tungstenite (WS2) [P63/mmc, No. 194], S vacancy defect neighboring a W vacancy defect, 2H polytype, at the measured lattice, charge 0, atom: S with 2 W at 2.35 to 2.37 Å and 1 S at 3.04 Å, 2.5 Å from the defect by HSE06 ΔSCF on r2SCAN geometries (remark: such values missed their lab check, which had only other elements) => S 2p core-level shift (CLS) referenced to the ideal bulk crystal -1.22 eV
adsorbed CF2 on hydroxylated alpha-Al2O3(0001), 15.3 bridging OH/nm², molecular adsorbate, areal density 0.73 nm⁻² by RPA@PBEsol//r2SCAN+rVV10 (remark: not checked against measurements) => electronic adsorption energy ΔE_ads, exothermic negative -0.28 eV
Ti(0001) at a terrace loading of 3.4 Cl/nm², etch step *TiCl + *Cl → TiCl2(g) (the Ti is an adatom, and takes Cl from the terrace), 1.19 nm² slab cell by r2SCAN+rVV10 (remark: r2SCAN+rVV10's magnetism here may be an artefact; the open-shell product is less sure) => zero-point correction to the reaction energy to the separated products -0.03 eV
amorphous In-Ga-Zn-O (In:Ga:Zn = 3:1:2), In atom (bonded to 5 O; 3.78 Å from the defect) at an O vacancy (charge +2; the missing O was bonded to 3 In; nearest metals In at 2.1 Å, In at 2.2 Å, In at 2.6 Å, In at 2.7 Å and Zn at 3.6 Å) by LAK on r2SCAN geometries (remark: such values missed their lab check, which had only other elements; a learned potential made the glass; the sign means little, as η is near 1) => ¹¹⁵In quadrupolar coupling constant C_Q -82 MHz
reaction W(CO)2(N2)(g) → W(CO)(N2)(g) + CO(g) by CCSD(T)//ωB97X-D3(BJ) (remark: not checked against measurements; some of this molecule's thresholds have a large triples correction; a ground state's spin is unsure) => BDE at 0 K 2.69 eV
single Pt atom on free-standing monolayer 1H-MoSe2 with a single Mo vacancy, adsorption site, 80-atom periodic sheet by r2SCAN+rVV10 => HOMO energy referenced to vacuum at the atom-bearing face -5.19 eV, lowest unoccupied eigenvalue aligned to the electrostatic vacuum potential on the atom's side -4.58 eV
the gas-phase dissociative ionization e⁻ + ZrCl3(OMe) → ZrCl2(OMe) + Cl⁺ + 2 e⁻ by ωB97M-V//ωB97X-D3(BJ) (remark: not checked against measurements) => thermodynamic energy threshold E_thr at 0 K 17.96 eV
gaseous PS2, name: phosphorus disulfide by binary-encounter-Bethe (BEB) theory on Hartree-Fock orbitals with an ωB97M-V threshold (remark: not checked against measurements; its ionization threshold is unsure) => 70 eV total electron ionisation (EI) cross-section 10.2 Å², 100 eV total electron ionisation (EI) cross-section 9.44 Å², 200 eV total electron ionisation (EI) cross-section 7.00 Å², 500 eV total electron ionisation (EI) cross-section 3.89 Å², 1000 eV total electron ionisation (EI) cross-section 2.30 Å²
W [Im-3m, No. 229], substitutional In neighboring a vacancy, most stable configuration on the diffusion path by r2SCAN (remark: the same calculation in PBEsol missed its lab check) => relaxation volume -2.3 Å³
gallium-doped Hf0.5Zr0.5O2, antipolar orthorhombic phase (Pbca), 6.25% of cation sites doped, 1.56% of oxygen sites vacant as compensation, εxx = εyy = -1% referred to the polar phase's (111) plane, this phase's own lowest-energy orientation, one SQS realization, Hf15Zr15Ga2O63 by PBEsol (remark: not checked against measurements) => total energy relative to the ferroelectric orthorhombic (Pca2_1) film -4.6 meV per formula unit
Ru in place of one Pd atom 2.3 Å below the Pd(111) surface by r2SCAN+rVV10 on rescaled rev-vdW-DF2 geometries (remark: the same calculation in rev-vdW-DF2 missed its lab check on pure metals; magnetic, but relaxed without spin) => substitutional formation energy E_form (Ru supplied by solid ruthenium, Pd removed to solid palladium) 0.50 eV, seg. energy (ref. like site at depth 4.5 Å, negative favors this site) -0.06 eV
gaseous SiFBrI⁻, singlet, anion of: bromofluoroiodosilyl radical by ωB97X-D3(BJ) => Hirshfeld partial charge on silicon -0.01 e, Hirshfeld partial charge on fluorine -0.27 e, Hirshfeld partial charge on bromine -0.34 e, Hirshfeld partial charge on iodine -0.39 e
F–H bond cleavage in adsorbed HF, leaving F* and H*, on TaSi2(10-12) with Si termination by rev-vdW-DF2 => dTS(F-H), breaking bond 1.16 Å, absolute value of the transition-state imaginary frequency, frozen slab 844 cm-1, q_ads(TS), net Bader charge -0.41 e, ZPE correction to Ea,fwd -0.12 eV
the gas-phase ion-pair formation e⁻ + InCl2(NC4H8) → InCl(NC4H8)⁺ (as loosely held pieces) + Cl⁻ + e⁻, ligand: pyrrolidino by r2SCAN-D4//ωB97X-D3(BJ) (remark: not checked against measurements) => thermodynamic energy threshold E_thr at 0 K 5.08 eV
Cu_2 on Ge(100)-(2×1) fully terminated by H at one H per dimer atom, most stable configuration found, no reaction with the surface by r2SCAN+rVV10 (remark: this method missed its lab check; rests on an intact structure that is metastable against reacting with the surface) => energy per atom relative to the bulk metal 1.72 eV, per-atom atomisation energy of the adsorbed cluster into gas-phase atoms, leaving the clean slab 2.42 eV
4H-SiC, Pt dopant on a Si site, Wyckoff 2b site, 4-fold coordinated by C, mean neighbour distance 1.89 Å by DD-RSH-CAM => most positive stable charge state 2 e, lower end of the stable charge-state range -2 e
wurtzite-phase AlN(0001) film with top and bottom IrAl(110) electrodes shorted together, ferroelectric thickness 8 cation layers, mismatch strain applied to CsCl-type IrAl, abrupt junctions, one domain, layer 1 next to the electrode that P points away from by r2SCAN+rVV10 (remark: not checked against measurements; the electrode is strained by up to 5.8%) => out-of-plane polar off-centering of cations relative to anions in cation plane 1 0.57 Å, out-of-plane polar off-centering of cations relative to anions in cation plane 2 0.59 Å, out-of-plane polar off-centering of cations relative to anions in cation plane 3 0.59 Å, out-of-plane polar off-centering of cations relative to anions in cation plane 4 0.59 Å, out-of-plane polar off-centering of cations relative to anions in cation plane 5 0.59 Å, out-of-plane polar off-centering of cations relative to anions in cation plane 6 0.59 Å
gaseous WClBr, name: bromochlorotungsten by r2SCAN-D4//ωB97X-D3(BJ) (remark: the singlet is spin-contaminated, so the true gap may differ much; a ground state's spin is unsure) => ΔE_elec(singlet − quintet) 0.54 eV
S-substituted GaN (P63mc, N-site dopant fraction 1.39%, dopant density 6.1×10²⁰ cm⁻³), periodically repeated neutral dopants, lattice constants fixed at the undoped r2SCAN values, no SOC by LAK on r2SCAN geometries (remark: not checked against measurements) => number of free electrons donated by each dopant atom 1
IrCuB [Fdd2, No. 43], r2SCAN cell and atomic positions, with b > a > c by LAK => mean Fermi velocity vF 4.73 ×10⁵ m/s
reaction Cu(acac)2* → Cu(acac)* + acac* on Al-terminated θ-CuAl2(001) precovered with 3.8 CH3 per nm², 1.83 nm² cell, acac: acetylacetonate by rev-vdW-DF2 (remark: this method missed its lab check on clean surfaces' barriers; the barrier may be far too high, as the path may not begin at the reactant's lowest pose; the surface itself rearranges; the layer rearranges into a higher form than its reference, and a lower one may exist; the search may have missed a lower arrangement of the layer; an earlier saddle may be higher; the clean surface's value is doubtful; it binds differently on the clean surface) => ETS(covered) − ETS(clean), both relative to the gas phase 0.19 eV
reaction CNH2* → NH2* + C* on Ni/Si-terminated NiSi(010) (axes b < a < c) by harmonic transition-state theory on optB88-vdW//rev-vdW-DF2 (remark: the same calculation in rev-vdW-DF2 missed its lab check on barriers) => log₁₀ of the forward rate constant kf (s⁻¹) at 200 °C 3.9, log₁₀ of the forward rate constant kf (s⁻¹) at 300 °C 5.6, log₁₀ of the forward rate constant kf (s⁻¹) at 400 °C 6.8, log₁₀(k_−1/s⁻¹), reverse step, per site with θ = 1 for each reacting adsorbate, T = 300 °C 2.0
gas-phase reaction SnCl2(OiPr)2 → SnCl2(OiPr) + OiPr by PBE0-D3(BJ) (remark: not checked against measurements) => ΔH_diss(298 K) of the bond 290.5 kJ mol⁻¹, reaction entropy at 298 K and 1 bar 208 J/(mol K)
clean Ru(0001), band of the C-H stretch of CH3 bonded to N (the 5th highest in wavenumber of 5 such; one mode per cell) at the reacting site after the step Hf(NMe2)4 → Hf(NMe2)3* + NMe2*, 1.0 nm² per periodic cell by rev-vdW-DF2 (remark: such values missed their lab check in r2SCAN+rVV10; the product may have lower forms) => harmonic frequency 2709 cm-1